* hydroxyl-terminated hexagonal La₂O₃(0001) with a surface OH density of 10.0 nm⁻², reaction O-H* + O-Hf(NEtMe)3* → (O)2Hf(NEtMe)2* + HNEtMe (later ligand exchange; following O-H* + Hf(NEtMe)4 → O-Hf(NEtMe)3* + HNEtMe; the grafted Hf is bonded to one O and one OH of the surface), 1.20 nm² surface cell: ωB97M-V//r2SCAN+rVV10 (remark: r2SCAN+rVV10 missed its lab check on barriers) activation barrier 0.28 eV, reverse barrier (from the adsorbed products) 0.85 eV, overall barrier (largest rise from any state to a later one, desorption included) 0.96 eV
* Pt(111) with 0.9 O per nm² on its terrace, etch step *PtO + *O → PtO2(g) (the Pt is an adatom, and takes O from the terrace), 1.07 nm² cell: r2SCAN+rVV10 (remark: not checked against measurements; its electronic state is in doubt) activation barrier 0.75 eV, reverse barrier (from the adsorbed products) 0.34 eV, overall barrier (largest rise from any state to a later one, desorption included) 3.00 eV
* H-covered Ge(110), reaction BCl3(g) + H* → BCl2* + HCl(g) (exchange with a surface group; the two bonds swap partners) at a surface Ge atom, 1.36 nm² cell: rev-vdW-DF2//r2SCAN+rVV10 (remark: not checked against measurements) activation barrier (from the adsorbed state) 1.60 eV, transition-state energy (relative to the separated reactants) 1.33 eV, reverse barrier (from the adsorbed products) 0.77 eV, overall barrier (largest rise from any state to a later one, desorption included) 1.60 eV
* a-InGaZnO₄, surface OH number density = 6.9 per nm², etch step *Ga + *OH + HF(g) + NH3(g) → *Ga-F + H2O(g) + NH3(g) (HF turning OH into H2O, with NH3 as the proton's relay, with its F going to Ga), 1.16 nm² surface cell: rev-vdW-DF2//r2SCAN+rVV10 (remark: not checked against measurements; a higher saddle may lie on the way; one patch of a glass that a learned potential made; the saddle covers only a later part of the step; the surface is metastable, as it has a lower form) activation barrier (from the start of the path) 0.25 eV, transition-state energy (relative to the separated reactants) -1.56 eV, overall barrier (largest rise from any state to a later one, desorption included) 1.45 eV